Computed values

[MACE-MPA-0 (machine-learned potential)] Mo2NbTaC2 (P3m1): energy of formation = -0.35 eV per atom
[HSE06+D3(BJ)] Y2AsPSe8 (C2): mean electron mass = 0.77 electron masses
[SevenNet-l3i5 (machine-learned potential)] Cd5OSe4 (I-4m2): lowest optical phonon at the zone centre (negative if imaginary) = 32.82 cm⁻¹
[PET-OMAD-S (machine-learned potential)] ZrSrSi2O7 (C2), ε_biax = +1% in the (001) plane: energy relative to the unstrained cell = 1.540 meV/atom, mean in-plane stress, positive in tension = 1.914 GPa